Q: What does PBE0-D3(BJ)//ωB97X-D3(BJ) give for the gas-phase dissociative electron attachment e⁻ + NbF4(OiPr) → NbF3(OiPr)⁻ + F (remark: not checked against measurements)?
A: The thermochemical threshold energy at 0 K is 4.31 eV.

Task: estimate the LAK on r2SCAN geometries result for a Zn atom (bonded to 4 O; 3.70 Å from the defect) at an O vacancy (charge +2; the missing O was bonded to 1 In and 2 Ga; nearest metals Ga at 1.8 Å, In at 2.4 Å, Ga at 2.7 Å, Ga at 3.2 Å and In at 3.6 Å) in a-InGaZnO (In:Ga:Zn = 1:1:2) (remark: such values missed their lab check; a learned potential made the glass).
Answer: quadrupole coupling C_Q of ⁶⁷Zn -11.0 MHz

Task: estimate the r²SCAN result for the germanium–hydrogen complex (Ge$_{\mathrm{C}}$–H$_{\mathrm{i}}$) in carbon (C) in Fd$\bar{3}$m, No. 227 (net spin moment: 1 μB for charge 0, 0 μB for charge -1, metastable defect configuration for charge 0) (remark: the pair isn't bound at some charges).
Answer: mass-weighted displacement ΔQ between the charge states (0/-1) 0.42 amu^½ Å and largest displacement of an atom between the charge states (0/-1) 0.04 Å

Q: What does optB88-vdW//rev-vdW-DF2 give for WF$_{6}$ on the Si-terminated tetragonal WSi$_{2}$(112) surface at an initial I coverage of 4.8 atoms/nm² (slab cell with a surface area of 1.24 nm²) (remark: the same calculation in rev-vdW-DF2 missed its lab check on clean surfaces)?
A: The adsorption energy (negative if bound) is -0.34 eV.

Task: estimate the DD-PBE0 on HSE06 geometries result for Si on Al's site in θ-Al2O3 in C2/m (charge 0, spin 1/2, on the Al site with 4 O at a mean 1.77 Å, about C1 symmetry, nucleus: Si with 4 O at 1.69 to 1.75 Å, part of the defect and with the most spin) (remark: this charge is never the stable one; the isotropic part lacks core polarization).
Answer: isotropic ²⁹Si hyperfine coupling a -632 MHz and axial ²⁹Si hyperfine coupling b (A∥ = a + 2b) -36.5 MHz

Q: What does PBEsol ΔSCF on r2SCAN geometries give for Al on Hf's site next to La on Zr's site in HfZrO4 in Pc (polar orthorhombic phase, Hf and Zr in alternate (001) planes, charge -2, atom: O with 1 Al at 1.82 Å, 1 Hf at 2.04 Å and 1 La at 2.43 Å, 1.8 Å from the defect) (remark: such values missed their lab check)?
A: The core-level O 1s binding-energy shift (relative to the same site in the perfect crystal) is -0.62 eV and the core-level O 1s binding-energy shift (relative to the mean over O's sites in the perfect crystal) is -0.85 eV.

Q: What does LAK on r2SCAN geometries give for rutile GeO2 (P42/mnm) with Nb on 4.17% of the Ge sites (1.5×10²¹ cm⁻³) (periodic array of neutral dopants, at the undoped r2SCAN lattice, no spin-orbit coupling) (remark: not checked against measurements)?
A: The share of the conduction band edge on Nb is 0.4 % and the spin splitting of the conduction band edge (minority minus majority) is 0.007 eV.

Task: estimate the RPBE result for Ru at the Rh(111)/TaN(0001) coincidence interface with N-terminated WC-type TaN (solute coverage 1 atom per 1.00 nm², 16:13 coincidence cell, 13.9° rotation, TaN strained 1.5% and 1.5%) (remark: the same calculation in r2SCAN missed its lab check; an idealized interface, with no sites tried inside the TaN; the fracture surfaces are metastable).
Answer: Rice-Wang change in the work of separation per solute atom (negative if embrittling) (solute on the TaN fracture surface) 1.10 eV